Simulation summary

ScBa<sub>2</sub>TaO<sub>6</sub> (No. 123), P4/mmm order with 33% unlike pairs
functional: PW91
E − E(Pmm2 ordering): 0.630 meV per atom

InGaPSb (Ima2)
functional: HSE06 hybrid DFT
remark: doubtful: it includes the strain energy of another functional's geometry
E − E(Pmm2 ordering): 3.399 meV per atom

BST 50/50 (No. 38)
functional: GGA-PBEsol
E − E(Pmm2 ordering): 3.717 meV per atom

YSc<sub>2</sub>AlN<sub>4</sub> (No. 47)
functional: WC
remark: doubtful: it includes the strain energy of another functional's geometry
E − E(Pmm2 ordering): -52.54 meV per atom

Ga<sub>3</sub>AlP<sub>2</sub>As<sub>2</sub> (No. 24)
functional: GGA-PBEsol
E − E(Pmm2 ordering): 0.378 meV per atom

HgCdSeTe (No. 6)
functional: Stillinger-Weber (force field)
E − E(Pmm2 ordering): 0.357 meV per atom

In3P2As (Imm2)
functional: GGA-PBEsol
E − E(Pmm2 ordering): -1.300 meV per atom

ordered GaAs<sub>0.25</sub>Sb<sub>0.75</sub> (No. 38), Amm2 order with 42% unlike pairs
functional: r2SCAN meta-GGA
E − E(Pmm2 ordering): 8.352 meV per atom

ordered InP<sub>0.25</sub>As<sub>0.75</sub> (No. 7)
functional: r2SCAN meta-GGA
remark: doubtful: it includes the strain energy of another functional's geometry
E − E(Pmm2 ordering): 0.040 meV per atom

Pb2ZrSnO6 (I4mm)
functional: HSEsol
remark: doubtful: it includes the strain energy of another functional's geometry
E − E(Pmm2 ordering): -12.75 meV per atom

ordered MoS<sub>1.5</sub>Se<sub>0.5</sub> (No. 11)
functional: r²SCAN+rVV10
remark: doubtful: it includes the strain energy of another functional's geometry
E − E(Pmm2 ordering): -0.746 meV per atom

ordered Ga<sub>0.75</sub>Al<sub>0.25</sub>As (No. 38)
functional: PW91
remark: doubtful: it includes the strain energy of another functional's geometry
E − E(Pmm2 ordering): -0.121 meV per atom

ordered W<sub>0.5</sub>Mo<sub>1.5</sub>N (No. 115), P-4m2 order with 50% unlike pairs
functional: PET-OMAD-S (machine-learned potential)
E − E(Pmm2 ordering): 0.724 meV per atom

TlGaPAs (No. 17)
functional: r²SCANh
remark: doubtful: it includes the strain energy of another functional's geometry
E − E(Pmm2 ordering): 1.402 meV per atom

Al<sub>4</sub>PAs<sub>2</sub>Sb (No. 38)
functional: DFT-LDA
remark: doubtful: it includes the strain energy of another functional's geometry
E − E(Pmm2 ordering): 15.30 meV per atom